DFT results

* spinel zinc gallate [Fd-3m, cubic], on the r2SCAN structure: HSE06 with spin-orbit coupling calculated VBM–CBM gap 4.4 eV
* tetragonal iron monotelluride [P4/nmm, tetragonal]: r2SCAN0 calculated VBM–CBM gap 3.2 eV